First-principles data

aminated (001) surface of monoclinic HfO2 with 3.8 bridging NH2 and 3.8 bridging OH groups per nm², O atom (in OH; bonded to H, and to 2 Hf of the surface) of reacted H2O (split into OH (on Hf) and H (on N)), coverage 0.95 per nm² | r2SCAN on r2SCAN+rVV10 geometries (remark: the surface is metastable, as it has a lower form; other products may be lower) | ground-state q_Bader(O) -1.29 e | q_Bader(O) with the core hole (hole charge included) -0.79 e | increase in the adsorbate's Bader electron population with the core hole (an overestimate of the charge transfer) 0.31
Sc(cyclo[CCHCHCHCH]) adsorbed on Al/Sc-terminated Al3Sc(111) precovered with 6.9 Sc per nm², 1.16 nm² cell | rev-vdW-DF2 | q_Bader(ads) -0.60 e | change in surface work function after adsorption -0.03 eV | maximum harmonic vibrational wavenumber of the adsorbate 3113 cm^-1
corundum (Al2O3), oxygen-site fluorine (F(O)), charge +1 | PBEsol (partly with r2SCAN force constants) + T-matrix (remark: not checked against measurements; the defect's scattering is probably a little low; a charged defect's resonance can depend on the cell's size) | lowest-lying phonon scattering resonance frequency, phase-shift derived, sharp or broad 7.9 THz
ordered AlSb0.125As0.875 [F-43m, cubic], arsenic-site tellurium (Te(As)), an ordered alloy, on the 24g site with 4 Al neighbours at a mean 2.47 Å, in the growth that favours it most, with chemical potentials relative to the elements of -0.92 eV for Te and -1.22 eV for As | r2SCAN with HSE06 band edges (remark: not checked against measurements) | E_form at the VBM (q = +1) -0.77 eV | ΔH_f (E_F = E_VBM + E_g/2) 0.05 eV
clean Al(111) single-crystal surface, ordered monolayer of the alcohol C10H5F17O (R-OH → RO* + ½ H2, R = 1H,1H,2H,2H-perfluorodecyl), 3.63 molecules per nm², 1 per cell | r2SCAN+rVV10 on rev-vdW-DF2 geometries (remark: this kind of calculation missed its lab check; such changes were mostly too negative; a thicker slab binds a little more weakly) | coating-induced work function change 0.02 eV
AlH(CH3)2 on Al-terminated RuAl(100) with 6.5 preadsorbed CH3 per nm², 1.07 nm² cell | rev-vdW-DF2 | minimum Al(ads)-Al(surf) bond distance 2.63 Å | shortest Al–Ru bond length between adsorbate and surface 2.79 Å | shortest C–Al bond length between adsorbate and surface 2.26 Å | shortest H–Al bond length between adsorbate and surface 1.67 Å | r_max(Al–C), adsorbate-internal bonds 2.08 Å | aluminum–hydrogen bond length in the adsorbate 1.75 Å
In-Ga-O in the amorphous phase (In:Ga at. ratio 1:1), O atom (bonded to 2 In and 1 Ga at 1.80 to 2.10 Å), defect-free, quenched sample 6 | LAK on r2SCAN geometries (remark: such values missed their lab check; a learned potential made the glass) | NQCC C_Q for ¹⁷O 3.48 MHz
ordered Hf0.5Zr0.5O2 [Pc, monoclinic], oxygen-site fluorine (F(O)), on the O site with 1 Hf + 2 Zr neighbours at a mean 2.11 Å, net spin 1 μB at charge 0 and 0 μB at charge -1 | r²SCAN (remark: one charge would lose its carrier to a band; the carrier changes its orbital on the way; from an extrapolated curve; such barriers missed their lab check, and real ones can be far lower) | classical electron capture barrier at charge 0 from the configuration coordinate diagram 0.32 eV | non-radiative electron-capture barrier by Marcus theory, starting from charge state 0 0.31 eV
monoclinic ZrO2(010) between TiN(001) electrodes with 5.5 more O per nm², Zr atom (bonded to 6 O at 2.07 to 2.33 Å and 1 N at 2.35 Å; bonded to the added N; 3.0 Å into the monoclinic ZrO2(010) from the electrode's outer plane) at N on O's site (0.7 Å outside the electrode's outer plane) in a stack | r2SCAN ΔSCF (remark: atoms' shifts narrowly missed their lab check; one small model of the interface; includes a wider rearrangement of the stack; atoms move off their sites; a final state screened by an electron from the metal, up to 1 eV under the poorly screened one; the oxide's binding energies are probably too high) | Zr 3d XPS binding energy difference (solid vs. Fermi level minus gas-phase ZrF4 vs. vacuum level) -9.19 eV
initially clean Mo(211) after adsorption of 2.1 S atoms per nm², reaction S(g) → S(surface), 0.97 nm² cell | r2SCAN+rVV10 (remark: this method missed its lab check; r2SCAN+rVV10's magnetism here may be an artefact) | average reaction energy from zero to this coverage -6.23 eV
clean bixbyite In2O3(111) surface, etch step *OH + *OH → *O + H2O(g) (H2O forming from OH and a neighbouring OH; once the site has reacted with 2 HF), 1.78 nm² cell | r2SCAN+rVV10 | O-H distance at the transition state (a bond that the reaction forms) 1.11 Å | scissile O–H bond length in the transition structure 1.42 Å | O-In distance at the transition state (a bond that the reaction breaks, shortest of 3) 2.39 Å | O-In distance at the transition state (a bond that the reaction breaks, longest of 3) 3.84 Å | lower limit for the imaginary reaction-coordinate frequency of the activated complex 385 cm^-1
bimolecular gas-phase exchange WF6 + GeH4 → WHF5 + GeH3F | CCSD(T)//ωB97X-D3(BJ) (remark: not checked against measurements) | ΔH of reaction at 298 K 116.3 kJ mol⁻¹